Calculated properties

wurtzite ZnS, neutral vacant sulfur site (Va(S)), 36-atom cell, Zn-rich; PET-OMat-S (machine-learned potential); defect formation enthalpy ΔHf 2.00 eV
BaSrTi2O6 in Cm, neutral vacant titanium site (Va(Ti)) (site 1 of 2), 30-atom cell, from the pure elements; r2SCAN meta-GGA (remark: doubtful: it includes the strain energy of another functional's geometry); defect formation enthalpy ΔHf 16.05 eV
InAlGa2O6 in Cm, neutral vacant oxygen site (Va(O)) (site 2 of 6), 30-atom cell, from the pure elements; DFT (PBEsol); defect formation enthalpy ΔHf 2.96 eV
NaS2 in I-42d, neutral S vacancy (2-fold site), 24-atom cell, Na-rich; r2SCAN meta-GGA (remark: doubtful: it includes the strain energy of another functional's geometry); defect formation enthalpy ΔHf -0.44 eV
TaZrS4 in P2/m, neutral S vacancy (next to 1 Ta and 2 Zr), 24-atom cell, from the pure elements; DFT-LDA (remark: doubtful: it includes the strain energy of another functional's geometry); defect formation enthalpy ΔHf 3.44 eV
MgZn2O3 in C2/m, neutral vacant zinc site (Va(Zn)) (site 2 of 2), 24-atom cell, from the pure elements; WC; defect formation enthalpy ΔHf 4.92 eV
CuAl6 in C2/m, neutral copper on the aluminum site (Cu(Al)) (site 3 of 3), 35-atom cell, Al-rich; DFT (PBE) (remark: doubtful: it includes the strain energy of another functional's geometry); defect formation enthalpy ΔHf 0.01 eV
MgZnO2 in R-3m, neutral vacant oxygen site (Va(O)), 28-atom cell, from the pure elements; AM05 (remark: doubtful: it includes the strain energy of another functional's geometry); defect formation enthalpy ΔHf 5.30 eV